compound  space group  case  theory  remark  result
amorphous-phase InGaZnO$_4$  -  O atom (bonded to 1 In, 1 Ga and 2 Zn; 3.00 Å from the defect) at interstitial H (charge +1; as a hydroxyl; nearest metals Zn at 2.3 Å, Zn at 2.3 Å, Zn at 2.6 Å, Zn at 2.6 Å and In at 2.8 Å)  r2SCAN  not checked against measurements; a learned potential made the glass; without the cell's charged background, about 0.2 eV higher per unit of positive charge; with the core hole its sign may differ  initial-state O 1s binding-energy shift (relative to its element's mean in the defect-free film) -0.19 eV; initial-state O 1s binding-energy shift (relative to the same atom without the defect) 0.31 eV
atomic O adsorbed on α-cristobalite SiO2(101) with 4.9 single silanols per nm²  -  coverage of 0.61 × 10¹⁴ cm⁻²  ωB97M-V//r2SCAN+rVV10  the same calculation in r2SCAN+rVV10 missed its lab check; at best metastable, as a reacted form is lower in r2SCAN+rVV10; a bond of the surface opens  adsorption energy (negative if bound) -1.04 eV; adsorption energy (against half a free O2 molecule) 1.64 eV
aqueous oxidation of the Si-As bond of SiH2(OH)-AsH2 (a cluster model of arsenic-doped silicon) by H2O2  -  3 additional explicit water molecules, 1 M etchant, stepwise oxidation  DLPNO-CCSD(T)/CBS//B3LYP-D4 plus ωB97M-V/SMD solvation  this method missed its lab check  Gibbs energy barrier at 25 °C (largest rise from the reactants or any minimum reached first) 104.3 kJ/mol; log10 of the Eyring rate per bond in s⁻¹ (25 °C, 1 mol/L of etchant) -5.5
isolated neutral O–Kr diatomic system  -  lowest-energy electronic state found  scalar-relativistic r2SCAN  -  highest occupied orbital energy (2.8 Å apart) -7.68 eV
missing O atom near the interface of amorphous HfO$_2$ with amorphous SiO$_2$  -  d = 5.5 Å from interface 1 into a-HfO$_2$, local coordination 3 × Hf  r2SCAN  one site in one model; shallow levels aren't counted; a lower structure may be missing  stable charge with the Fermi level at the VBM of amorphous HfO2 2 e; stable charge with the Fermi level at the CBM of amorphous HfO2 0.00 e
Al2CuMg  Cmcm  r2SCAN structure, axes a < c < b  LAK + Boltzmann transport with a constant mean free path  the same calculation in r2SCAN missed its lab check  ordinary weak-field Hall coefficient at 295 K (negative if electron-like) (field along a) 2.85 ×10⁻¹⁰ m³/C; ordinary weak-field Hall coefficient at 295 K (negative if electron-like) (field along b) 3.59 ×10⁻¹⁰ m³/C; ordinary weak-field Hall coefficient at 295 K (negative if electron-like) (field along c) 2.75 ×10⁻¹⁰ m³/C; ordinary weak-field Hall coefficient at 295 K (negative if electron-like) (averaged over directions) 3.06 ×10⁻¹⁰ m³/C
one Cl atom replacing one O atom in amorphous In-Ga-Zn oxide (In:Ga:Zn atomic ratio 2:1:1)  -  O site, pre-defect bonds 1.99/2.02 Å to Zn and 2.15/2.17 Å to In, E$_F$ = E$_C$, vs. ½Cl$_2$ and ½O$_2$  r2SCAN  a learned potential made the glass; not checked against measurements; one site in one model  formation energy (charge +1) 1.62 eV
gas-phase reaction AlHF2 → AlHF + F  -  -  ωB97M-V//PBE0-D3(BJ)  not checked against measurements  reaction enthalpy at 298 K 659.8 kJ/mol